Simulation summary

- MgGeTi2O6 (R3, no. 146): r²SCANh calculated energy band gap 2.60 eV